otherwise uncovered (10-10) surface of InN, reaction Ga(CH3)2* → GaCH3* + CH3* (decomposition of an adsorbed fragment; the group's CH3 moves to a surface In atom that is three or more bonds from its site, and its Ga atom bonds to a surface N atom that is two bonds from its site) at two bonded surface atoms (In-H and N-Ga(CH3)2), 1.61 nm² supercell | r2SCAN+rVV10 | C-In internuclear distance across the new bond in the optimized product structure 2.17 Å | Ga-N internuclear distance across the new bond in the optimized product structure 1.94 Å